Calculated properties

[MACE-MPA-0 (machine-learned potential)] Pb2C (space group I-4m2, No. 119): formation energy = 1.0 eV/atom
[r²SCAN] LaRhGe (space group I41md): phonon-limited resistivity at 300 K = 168 μΩ cm
[HSE06] MgVO2 (space group C2/m, No. 12): calculated band gap = 2.9 eV
[GGA-PBEsol] ZrSi2C3 (space group Imm2, No. 44), -1.5% uniaxial strain along [010]: energy relative to the unstrained cell = 1.595 meV/atom, uniaxial stress, positive in tension = -2.861 GPa